* monoclinic TiGe3O8 (P2/m), neutral point defect V_Ti, cell size N_atoms = 48: LDA M_tot per cell 0.000 Bohr magnetons, largest local spin magnetic moment μ_spin 0.000 Bohr magnetons